| crystal | system | theory | remark | infrared intensity (per cell, field normal to the surface) [km/mol] |
|---|---|---|---|---|
| (101) surface of α-cristobalite SiO2 with 4.9 Q³ silanols/nm² | band of the bend of CH bonded to two C and Ru (the 5th highest in wavenumber of 6 such; 2 modes per cell) at the reacting site after the step O-H* + RuCpEt(CO)2 → O-Ru(C5H5)(CO)2* + C2H6, 1.6 nm² cell | r2SCAN+rVV10 | not checked against measurements; the product may have lower forms | 4.4 |